Calculated properties

Calculations on a substitutional N impurity at the O site (NO) in Sc$_3$InO [R$\bar{3}$m] (1 in 7) with optPBE-vdW yield a density of states within about 0.4 eV of the Fermi level of 0.678 states/eV per atom. With LDA (VWN), we obtain for HfZr$_4$N$_5$ [I4/mmm] a density of states within about 0.4 eV of the Fermi level of 0.323 states/eV per atom. With HSE12s, we obtain for Ti$_2$ZnGa$_3$ [P2/m] a density of states within about 0.4 eV of the Fermi level of 0.304 states/eV per atom. Calculations on the neutral Hf vacancy (VHf) (site 3 of 3) in Hf$_3$W$_3$C$_4$Si$_2$ [P3m1] (48-atom cell) with r2SCAN+SOC (remark: doubtful: the cells may differ in a second way, such as a distortion that only some of them made, so their differences needn't come from the stated change) yield a density of states within about 0.4 eV of the Fermi level of 0.377 states/eV per atom. With DFT (r2SCAN), we obtain for TiInAl$_2$N$_4$ [Pm] a density of states within about 0.4 eV of the Fermi level of 0.290 states/eV per atom, a spin polarisation near the Fermi level of 51.27 %, a largest spin moment on one atom of 0.640 μB and an energy of mixing from TiAlN2 and InAlN2 in the P3m1 structure of 42.39 meV/atom. With DFT (LDA), we obtain for a neutral Te-on-Sb antisite (site 3 of 3) in Sb3AsTe3 [C2/m] (42-atom cell) a density of states within about 0.4 eV of the Fermi level of 0.281 states/eV per atom. With DFT (r2SCAN), we obtain for a substitutional Cu impurity at the Au site (CuAu) in Ba$_2$CaAu [P4/mmm] (1 in 8) a density of states within about 0.4 eV of the Fermi level of 0.987 states/eV per atom. With DFT (r2SCAN), we obtain for TiFe$_2$Ir [F$\bar{4}$3m] (remark: doubtful) a density of states within about 0.4 eV of the Fermi level of 0.423 states/eV per atom, a spin polarisation near the Fermi level of -8.21 % and a largest spin moment on one atom of 3.140 μB.